DFT results

When MgZn5Ga6 (space group P2/m) is calculated with DFT-r2SCAN, the Fermi-level density of states is 0.32 per eV per atom.
We ran DFT-r2SCAN on Mg2PdSn2 (space group I41/amd) and found that its Fermi-level density of states is 0.20 per eV per atom.
We ran DFT-r2SCAN on Sc3Mg (space group P4/mmm) and found that its Fermi-level density of states is 0.69 per eV per atom.
We ran DFT-r2SCAN on Sr2Ca4La (space group P3m1) and found that its Fermi-level density of states is 0.52 per eV per atom.
When TiTa3Mn2 (space group P4/mmm) is calculated with DFT-r2SCAN, the Fermi-level density of states is 0.58 per eV per atom.
We ran DFT-r2SCAN on LaYPd2In4 (space group Amm2) and found that its Fermi-level density of states is 0.58 per eV per atom.
When YAu6In (space group Pmm2) is calculated with DFT-r2SCAN, the Fermi-level density of states is 0.32 per eV per atom.
We ran DFT-r2SCAN on HfRuPtAl (space group I-4m2) and found that its Fermi-level density of states is 0.20 per eV per atom.
When La2GaSi2 (space group C2/m) is calculated with DFT-r2SCAN, the Fermi-level density of states is 0.30 per eV per atom.
We ran DFT-r2SCAN on Rb3KHg2F9 (space group P-3m1) and found that its Fermi-level density of states is 0.19 per eV per atom.
When Ba2Pt6InGa (space group R-3m) is calculated with DFT-r2SCAN, the Fermi-level density of states is 0.20 per eV per atom.
When LiHoGe (space group P-62m) is calculated with DFT-r2SCAN, the Fermi-level density of states is 0.042 per eV per atom.